[optB88-vdW//r2SCAN+rVV10] amorphous HfO2 surface with an OH density of 6.7 nm⁻², reaction Hf(NMe2)4 → HfC8H24N4(H)* (in which the surface's O-H bond parts, with what it took from the surface in brackets; Hf(NMe2)4 = tetrakis(dimethylamido)hafnium) at a full inhibitor layer of 1,2-ethanedithiol (bound by ethanedithiol + OH* → C2H5S2* + H2O; 3.3 per nm²), less one molecule per cell,, in-plane cell area 1.19 nm² (remark: not checked against measurements; from a constrained structure, not a true saddle; one patch of a glass that a learned potential made): ΔETS (vs. separated reactants) = -1.47 eV